Calculated properties

surface reaction SiH3N(CH3)2* → SiH2N(CH3)2* + H* on nickel-terminated δ-Ni2Si(100) (axes b < a < c) precovered with 5.7 chlorine atoms/nm², cell cross-section 1.05 nm^2 by harmonic transition-state theory on RPBE//rev-vdW-DF2 (remark: the layer rearranges into a higher form than its reference, and a lower one may exist; it may split as it lands; may be too fast, as any rise to the separated fragments isn't counted) → log10 kf(200 °C) in s⁻¹ 12.7, log10 kf(300 °C) in s⁻¹ 12.7, log10 kf(400 °C) in s⁻¹ 12.7
Al(CH3)2–F bond-breaking step Al(CH3)2F* → Al(CH3)2* + F* on Al-terminated D023-ZrAl3(110) by harmonic transition-state theory on RPBE//rev-vdW-DF2 → log10 kf(200 °C) in s⁻¹ 9.0, log10 kf(300 °C) in s⁻¹ 9.8, log10 kf(400 °C) in s⁻¹ 10.4, log10(k_rev/s⁻¹) at 300 °C, per site at unit coverages 11.1, log10 of the reactive sticking coefficient at 300 °C -2.1
(101) surface of α-cristobalite SiO2 with OCH3 at a coverage of 4.9 nm⁻², surface C atom (bonded to 3 H, and to S of the adsorbate; 0.8 Å above the adsorbate-free surface's top heavy atom) beside reacted EtSH (split into C3H8S (with CH3 from the slab, with no bond to the surface) and H (on O)), surface coverage 0.61 nm⁻² by PBEsol ΔSCF on r²SCAN+rVV10 geometries (remark: its lab check passed, but had no case like this; other products may be lower) → C 1s BE (vs. E_vac of the adsorbate-free surface, one-point calibration to experiment) 290.13 eV
beta-Ga2O3 (space group C2/m), Ca substitutional on Ga complexed with a Si substitutional on Ga, charge +1, spin 1/2, on the Ga site with 4 O at a mean 1.84 Å and the Ga site with 6 O at a mean 2.00 Å, about C1 symmetry, nucleus: Ga with 4 O at 1.83 to 1.87 Å, 4.28 Å from the atom with the most spin by DD-PBE0 on HSE06 geometries → ⁶⁹Ga quadrupole coupling constant 17.9 MHz, N↑ − N↓ in the atom's Voronoi cell 0.001 electrons
4H-SiC, vanadium substitutional on Si complexed with a Si monovacancy, Si(h) and Si(k) sites, total magnetization 1 μ_B (q = 0) and 2 μ_B (q = -1) by DD-r²SCAN (remark: the same atoms are lower as another defect; the spin is unsure; may be a broken-symmetry spin state; such values missed their lab check) → Franck–Condon shift dFC in charge state 0, from the geometry of charge state -1 0.27 eV, dimensionless Huang–Rhys coupling constant S for the defect relaxing in charge state 0 from its charge -1 geometry 4.0, effective phonon energy ħΩ in charge state 0, along the 0/-1 configuration coordinate 56 meV, Franck–Condon shift dFC in charge state -1, from the geometry of charge state 0 0.26 eV, dimensionless Huang–Rhys coupling constant S for the defect relaxing in charge state -1 from its charge 0 geometry 3.9, effective phonon energy ħΩ in charge state -1, along the 0/-1 configuration coordinate 55 meV
Mg/Nb co-doped tetragonal HfO2 (P42/nmc) with 6.25% Mg and 12.5% Nb on the cation sites, zero stress, one Hf26Nb4Mg2O64 special quasirandom structure (SQS) by DFT (LDA) (remark: the same calculation in r2SCAN+rVV10 missed its lab check; the tetragonal cell is distorted, and is tetragonal only on average) → energy relative to the polar orthorhombic Pca2_1 phase 46.9 meV per formula unit
a-InGaO (In:Ga = 3:1), In atom (bonded to 5 O; to 6 O without the defect; 3.92 Å from the defect) at an O vacancy holding one H (charge -1; as H on metal; the missing O was bonded to 2 In and 2 Ga; nearest metals Ga at 1.8 Å, In at 2.3 Å, In at 2.6 Å, Ga at 3.4 Å and Ga at 3.5 Å) by HSE06 on r²SCAN geometries (remark: such values missed their lab check, which had only other elements; a learned potential made the glass; the structure isn't a minimum in HSE06; it may ionize in a larger cell; metals trap two of the electrons, and in HSE06 such forms are almost never as stable as charge +1; includes a lasting rearrangement of the glass) → indium-115 quadrupolar coupling C_Q 305 MHz
F/Si(111), coverage 2.6 F nm⁻², adsorbed on the clean 2×2 adatom/rest-atom reconstruction, removal of one surface atom as SiF(g), 1.53 nm^2 surface supercell by HSE06//r²SCAN+rVV10 (remark: not checked against measurements; a rebuilt layer, which a real surface needn't reach; an upper bound) → removal energy of the most easily removed site found, with surface species providing any ligands 4.61 eV
otherwise clean AlSb(110) surface, reaction C2H5* + H* → C2H6(g) (recombinative desorption) at two bonded surface atoms (Al-C2H5 and Sb-H), periodic surface cell, 1.61 nm² by transition-state theory on ωB97M-V//r²SCAN+rVV10 (remark: r2SCAN+rVV10 missed its lab check on barriers) → log10 k (k in s⁻¹) at 400 °C 2.2, log10 k (k in s⁻¹) at 550 °C 4.1, log10 k (k in s⁻¹) at 700 °C 5.5
2H-MoTe2, Ca substitutional on Mo by r²SCAN+rVV10 with HSE06 band edges → maximum stable charge state, q_max 0.00 e, lowest stable defect charge state -2 e
amorphous In-Zn oxide (In:Zn = 2:1), O atom (bonded to 2 In and 1 Zn at 1.96 to 2.18 Å), defect-free, quenched sample 8 by HSE06 on r²SCAN geometries (remark: such values missed their lab check; a learned potential made the glass) → C_Q(¹⁷O) -5.03 MHz
the reaction CoH(PF3)4* → Co(PF3)4* + H* on Co/Si-terminated CoSi(100) precovered with 2.6 N(CH3)2 per nm², 1.56 nm² cell by optB88-vdW//rev-vdW-DF2 (remark: the same calculation in rev-vdW-DF2 missed its lab check on clean surfaces' barriers; it may split as it lands) → barrier height from the adsorbed reactant to the transition state 0.29 eV
ferroelectric LiNbO3, K substitutional on Li by hybrid DFT (HSE06) → K–O nearest-neighbour bond length for charge +4 2.46 Å, off-center displacement of K (charge state +4) 0.58 Å, K–O nearest-neighbour bond length for charge 0 2.31 Å, off-center displacement of K (charge state 0) 0.49 Å
BN, recoiling N atom, hexagonal BN structure, bonded to 3 B, 192-atom cell at 0 K, at r2SCAN+rVV10's lattice, kicked about 3° off [10-10], 57° from pointing at a bonded neighbour, on a line that passes 0.1 Å from the B atom 2.9 Å ahead by r²SCAN molecular dynamics → peak kinetic energy of any non-PKA atom (11.9 eV recoil) 2.2 eV, peak kinetic energy of any non-PKA atom (14.3 eV recoil) 2.3 eV, peak kinetic energy of any non-PKA atom (17.2 eV recoil) 2.2 eV, peak kinetic energy of any non-PKA atom (20.6 eV recoil) 1.8 eV, peak kinetic energy of any non-PKA atom (24.8 eV recoil) 2.9 eV, peak kinetic energy of any non-PKA atom (29.7 eV recoil) 3.2 eV
Mo(110) (clean), band of the C-H stretch of CH3 bonded to Al and Mo (the lower in wavenumber of 2 such; one mode per cell) at the reacting site after the step AlMe3 → AlMe2* + Me*, supercell cross-section 1.1 nm² by rev-vdW-DF2 (remark: not checked against measurements; the product may have lower forms) → integrated IR absorption intensity per cell, polarised along the surface normal 1.4 km/mol
the gas-phase reaction Ru(PF3)4 → Ru(PF3)3 + PF3 by a collision-limit estimate on CCSD(T)//PBE0-D3(BJ) (remark: not checked against measurements; a ground state's spin is unsure) → upper limit of log10 k∞ (k∞ in s⁻¹) at 200 °C -0.5
zinc-blende GaP (space group F-43m), Hg substitutional on Ga, charge 0, spin 1/2, about Cs symmetry, nucleus: Ga with 4 P at 2.33 to 2.37 Å, 2.33 Å from the atom with the most spin by PBEsol on HSE06 geometries (remark: probably depends on the cell's size; sensitive to the k-mesh) → N↑ − N↓ in the atom's Voronoi cell 0.002 electrons
ZnF2(110) with one added ZnF2 unit, ligand transfer F* + TiCl4 → Cl* + TiFCl3, which hands Cl to the added Zn atom (originally bonded to 5 F), 1.65 nm^2 surface supercell by HSE06-D3(BJ)//r²SCAN+rVV10 (remark: not checked against measurements; the product has a lower form) → ΔEr from the lowest-energy bound state found to the separated products 1.61 eV
β-Si3N4(0001) with 6.0 NH2 and 6.0 NH per nm², reaction N-SiF3* + NH3 → N-SiF2(NH2)* + HF (co-reactant's ligand exchange; following N-H* + SiF4 → N-SiF3* + HF; the grafted Si is bonded to one NH of the surface), 1.50 nm² cell by r²SCAN+rVV10 → net change over the step in the simulation cell's out-of-plane dipole (positive outwards, initial surface to final surface, any gas-phase product removed) 0.04 e Å
Be-doped rock-salt CaO (8 Be replacing Ca in 16 formula units), SG P1, 1 SQS cell, unstressed by HSE06 on r²SCAN+rVV10 geometries (remark: not checked against measurements; the rock-salt cell is probably only metastable; the rock-salt cell is partly reconstructed) → calculated energy gap 5.4 eV
NiAl (space group Pm-3m), uniaxial tension along [100] superimposed on a constant hydrostatic tensile stress of 2 GPa, other stress components relaxed, stress and strain relative to the hydrostatic state by DFT (r2SCAN) → true axial stress σt under 30% tensile strain 19.2 GPa, true axial stress σt under 32.5% tensile strain 22.6 GPa, true axial stress σt under 35% tensile strain 25.8 GPa, true axial stress σt under 37.5% tensile strain 28.8 GPa
substrate-free film of 6 cation layers cut parallel to (100) from crystalline GeO2 of the α-PbO2 structure type (Pbcn), H2O adsorbed on both surfaces at 3 per 25 Å² each, indexed to lattice parameters 4.3, 5.3 and 4.8 Å by r²SCAN+rVV10 (remark: not checked against measurements; some molecules are loosely bound and turn easily; sensitive to the arrangement of H) → distance between cation planes 1 and 2, counting from the side with the higher vacuum potential 2.164 Å, distance between cation planes 2 and 3, counting from the side with the higher vacuum potential 2.151 Å, distance between cation planes 3 and 4, counting from the side with the higher vacuum potential 2.153 Å, distance between cation planes 4 and 5, counting from the side with the higher vacuum potential 2.151 Å, distance between cation planes 5 and 6, counting from the side with the higher vacuum potential 2.163 Å
Ti2CN (space group I41/amd), Au on N's site, an ordered alloy by RPBE on r²SCAN geometries (remark: not checked against measurements) → heat of solution of gold (references: bulk Au, N2) 6.55 eV
La2Si2O7 (amorphous), reaction La-O + NH3 → La-NH2 + H-O of one molecule with one La-O bond, at one 2.16 Å bond picked for a low transition state and for a low product, with the attacked La bonded to 6 O, and the leaving O to 3 La at angles of 127° and 138° to the bond, in the product by r²SCAN+rVV10 (remark: a learned potential made the glass; other bonds change too; the attacked bond doesn't fully break) → La(attacked)–O(leaving) distance 2.36 Å, distance of the molecule's nitrogen atom from the attacked lanthanum atom 2.47 Å, distance between the attacking molecule's nitrogen and the transferring hydrogen 2.83 Å, internuclear distance r from the migrating H to the leaving-group O 0.98 Å